First-principles data

## CoFeF5 [Immm]
r2SCAN+U results
mean Co Bader volume: 10.5 Å^3
mean Fe Bader volume: 7.0 Å^3
mean F Bader volume: 14.7 Å^3

## Ta3NbIn2C2 [P3m1]
DFT (r2SCAN) results
compression modulus: 183 GPa